Compound; Space group; Case; Theory; Remark; Result
intermetallic Al3Y; P63/mmc; native Al interstitial (Al(i)); PBEsol + defect scattering theory; "not checked against measurements; another form has nearly the same energy"; average residual resistivity per at.% over crystal directions, dilute limit 20.5 μΩ cm per at.%
TiSi2 (titanium silicide); Cmcm; interstitial H (H(i)); r2SCAN + defect scattering theory; not checked against measurements; "average residual resistivity per at.% over crystal directions, dilute limit 3.70 μΩ cm per at.%; a-axis residual resistivity per atomic percent in the dilute limit 2.66 μΩ cm per at.%; specific residual resistivity along the b axis (dilute limit) 6.40 μΩ cm per at.%; dilute-limit defect resistivity per at.% for current along c 2.03 μΩ cm per at.%"
CoSi (cobalt silicide); P213; N-for-Si substitution (N(Si)); RPBE + defect scattering theory; "not checked against measurements; only the initial slope, as a whole at.% may add far less"; dilute-limit defect resistivity per at.% 480 μΩ cm per at.%
Ru; P63/mmc; Y on a lattice site (Y(Ru)); r2SCAN + defect scattering theory; -; "average residual resistivity per at.% over crystal directions, dilute limit 6.78 μΩ cm per at.%; a-axis residual resistivity per atomic percent in the dilute limit 7.34 μΩ cm per at.%; dilute-limit defect resistivity per at.% for current along c 5.64 μΩ cm per at.%"